[ωB97M-V//ωB97X-D3(BJ)] gaseous GaMeI, name: iodo(methyl)gallium (remark: not checked against measurements): IE_v = 7.72 eV, first adiabatic ionization energy = 6.70 eV, adiabatic electron affinity EA_ad = 2.13 eV
[r2SCAN-D4//ωB97X-D3(BJ)] gaseous Zr(OiPr), name: isopropoxozirconium (remark: not checked against measurements): IE_v = 5.66 eV, first adiabatic ionization energy = 5.61 eV, electron affinity (vertical) = 0.39 eV, adiabatic electron affinity EA_ad = 0.51 eV, vertical electron detachment energy of the anion = 0.61 eV
[B2GP-PLYP-D3(BJ)//ωB97X-D3(BJ)] gaseous CHFBr, name: bromofluoromethyl radical (remark: not checked against measurements): IE_v = 9.03 eV, electron affinity (vertical) = 0.14 eV, adiabatic electron affinity EA_ad = 1.28 eV, vertical electron detachment energy of the anion = 2.49 eV
[B2GP-PLYP-D3(BJ)//ωB97X-D3(BJ)] gaseous WO2(NMe2), name: (dimethylamido)dioxotungsten (remark: not checked against measurements): IE_v = 8.49 eV, first adiabatic ionization energy = 7.86 eV, electron affinity (vertical) = 1.52 eV, adiabatic electron affinity EA_ad = 1.69 eV, vertical electron detachment energy of the anion = 1.75 eV
[ωB97M-V//ωB97X-D3(BJ)] gaseous SnF2Cl, name: chlorodifluorotin (remark: not checked against measurements): IE_v = 10.55 eV, first adiabatic ionization energy = 9.53 eV, electron affinity (vertical) = 3.41 eV, adiabatic electron affinity EA_ad = 4.12 eV, vertical electron detachment energy of the anion = 4.59 eV
[B2GP-PLYP-D3(BJ)//ωB97X-D3(BJ)] gaseous AgCl(CNMe), name: chloro(methyl isocyanide)silver (remark: not checked against measurements): IE_v = 9.12 eV, first adiabatic ionization energy = 9.09 eV, adiabatic electron affinity EA_ad = 0.53 eV, vertical electron detachment energy of the anion = 1.66 eV
[r2SCAN-D4//ωB97X-D3(BJ)] gaseous GaBr3(C2H4), name: tribromo(ethylene)gallium (remark: not checked against measurements): IE_v = 9.65 eV, first adiabatic ionization energy = 9.42 eV, electron affinity (vertical) = 0.46 eV, adiabatic electron affinity EA_ad = 2.32 eV, vertical electron detachment energy of the anion = 3.43 eV
[ωB97M-V//ωB97X-D3(BJ)] gaseous Nb(NtBu)H3, name: (tert-butylimido)trihydridoniobium (remark: not checked against measurements): IE_v = 9.74 eV, adiabatic IE with rearrangement upon ionization = 7.46 eV, electron affinity (vertical) = 0.59 eV, adiabatic electron affinity EA_ad = 1.11 eV, vertical electron detachment energy of the anion = 1.45 eV
[CCSD(T)//ωB97X-D3(BJ)] gaseous GaMe3(NH3), name: amminetrimethylgallium (remark: not checked against measurements): IE_v = 8.92 eV, first adiabatic ionization energy = 7.88 eV
[ωB97M-V//ωB97X-D3(BJ)] gaseous Hf(OH)3, name: trihydroxohafnium (remark: not checked against measurements): IE_v = 6.60 eV, first adiabatic ionization energy = 6.38 eV, electron affinity (vertical) = 0.25 eV, adiabatic electron affinity EA_ad = 0.44 eV, vertical electron detachment energy of the anion = 1.12 eV
[PBE0-D3(BJ)//ωB97X-D3(BJ)] gaseous WBr, name: tungsten monobromide (remark: not checked against measurements; includes a large, rough spin-orbit shift): IE_v = 8.00 eV, first adiabatic ionization energy = 7.84 eV, electron affinity (vertical) = 1.36 eV
[CCSD(T)//ωB97X-D3(BJ)] gaseous Al(iPr)Cl, name: chloro(isopropyl)aluminium (remark: not checked against measurements): IE_v = 7.49 eV, electron affinity (vertical) = 1.26 eV, adiabatic electron affinity EA_ad = 1.64 eV, vertical electron detachment energy of the anion = 1.95 eV